Computed values

DFT (r2SCAN) predicts that Ac₄N₇ [P-1] has a net moment of 0.00 μB/atom. DFT (r2SCAN) gives Cu₂CdGeTeSe₃ [Cm] a net moment of 0.00 μB/atom. rev-vdW-DF2 predicts that CdGa₂Se₂ [R-3m] has a net moment of 0.00 μB/atom. DFT (r2SCAN) gives La₂Pt₃Si [R-3m] a net moment of 0.00 μB/atom. HSE06+D3 gives Pb₂Ti₃O₈ [C2/m] a net moment of 0.00 μB/atom. DFT (r2SCAN) predicts that hexagonal Laves phase zirconium dialuminide has a net moment of 0.00 μB/atom. r²SCAN+rVV10 predicts that Pd₅PbSe₂ [I4/mmm] has a net moment of 0.00 μB/atom. DFT-PBEsol gives Al₈Sb₇N [F-43m] a net moment of 0.00 μB/atom.